With PBEsol on HSE06 geometries, we obtain for C on N's site next to Mg on Al's site in wurtzite AlN (space group P63mc) (charge +1, spin 1/2, about C1 symmetry, nucleus: Al with 3 N at 1.85 to 1.90 Å and 1 C at 2.25 Å, 2.25 Å from the atom with the most spin) (remark: this charge is never the stable one; the isotropic part lacks core polarization) an isotropic ²⁷Al hyperfine coupling a of 31.8 MHz and an axial ²⁷Al hyperfine coupling b (A∥ = a + 2b) of 6.42 MHz. With DFT-HSE06, we obtain for an Ir interstitial (Ir(i)) in α-Al2O3 (charge +2, spin 1/2, about Ci symmetry, nucleus: Al with 6 O at 1.78 to 2.15 Å, 2.29 Å from the atom with the most spin, mean of 2 alike) (remark: the isotropic part lacks core polarization) an isotropic ²⁷Al hyperfine coupling a of -10.7 MHz and an axial ²⁷Al hyperfine coupling b (A∥ = a + 2b) of 0.84 MHz.